First-principles data

cubic AlFe (110) surface (Pm-3m, cubic), d_slab = 6.0 Å by MEAM (force field) -> surface energy 1.7 J/m2